DFT results

zinc hexathiohypodiphosphate (Zn2P2S6) (C2/m) was studied in r²SCAN+rVV10, where its specific isochoric heat capacity cv at T = 298 K equals 0.555 J/g·K. Within r²SCAN, ZrRhSb (F-43m) is found to have a specific isochoric heat capacity cv at T = 298 K of 0.224 J/g·K. Sr2BiVO6 (Cmc21) was studied in r²SCAN, where its specific isochoric heat capacity cv at T = 298 K equals 0.375 J/g·K. BaAgScTe3 (Cmcm) was studied in r²SCAN+rVV10, where its specific isochoric heat capacity cv at T = 298 K equals 0.217 J/g·K. Sr2CuF6 (Cmce) was studied in r²SCAN, where its specific isochoric heat capacity cv at T = 298 K equals 0.561 J/g·K. Ta4Rh5Sb5 (I-4) was studied in r²SCAN, where its specific isochoric heat capacity cv at T = 298 K equals 0.179 J/g·K. germanous oxide (GeO) (Pmn21) was studied in r²SCAN+rVV10, where its specific isochoric heat capacity cv at T = 298 K equals 0.463 J/g·K. Within r²SCAN+rVV10, CsRb2TlCl4 (P2/m) is found to have a specific isochoric heat capacity cv at T = 298 K of 0.301 J/g·K. K4EuP2S8 (Ibam) was studied in r²SCAN+rVV10, where its specific isochoric heat capacity cv at T = 298 K equals 0.533 J/g·K. monoclinic lutetium(III) oxide was studied in r²SCAN, where its specific isochoric heat capacity cv at T = 298 K equals 0.254 J/g·K. Within r²SCAN+rVV10, YAlSe3 (Pm) is found to have a specific isochoric heat capacity cv at T = 298 K of 0.328 J/g·K. Within r²SCAN+U, Ba2Ni(BO3)2 (C2/m) is found to have a specific isochoric heat capacity cv at T = 298 K of 0.424 J/g·K. Within r²SCAN, beryllium monosulfide (BeS) (R3m) is found to have a specific isochoric heat capacity cv at T = 298 K of 0.875 J/g·K. Sr3BiO3Cl3 (Pnma) was studied in r²SCAN, where its specific isochoric heat capacity cv at T = 298 K equals 0.357 J/g·K. defect chalcopyrite zinc indium telluride was studied in r²SCAN+rVV10, where its specific isochoric heat capacity cv at T = 298 K equals 0.210 J/g·K. Within r²SCAN+rVV10, Sr5CaS6 (C2/m) is found to have a specific isochoric heat capacity cv at T = 298 K of 0.420 J/g·K. Within r²SCAN, NaC4N3 (P-1) is found to have a specific isochoric heat capacity cv at T = 298 K of 1.14 J/g·K. KNaLaTaO5 (P4/nmm) was studied in r²SCAN, where its specific isochoric heat capacity cv at T = 298 K equals 0.396 J/g·K. Within r²SCAN+rVV10, Sn(NH2)2F2 (C2/m) is found to have a specific isochoric heat capacity cv at T = 298 K of 0.623 J/g·K. Al2TeSe2 (I41md) was studied in r²SCAN+rVV10, where its specific isochoric heat capacity cv at T = 298 K equals 0.332 J/g·K. ScInF6 (R-3) was studied in r²SCAN, where its specific isochoric heat capacity cv at T = 298 K equals 0.615 J/g·K. Cu(BF4)F (C2/c) was studied in r²SCAN, where its specific isochoric heat capacity cv at T = 298 K equals 0.741 J/g·K. Within r²SCAN+U, CuNiP2O7 (C2) is found to have a specific isochoric heat capacity cv at T = 298 K of 0.610 J/g·K. Mg4MnTe5 (I-4) was studied in r²SCAN+rVV10, where its specific isochoric heat capacity cv at T = 298 K equals 0.298 J/g·K.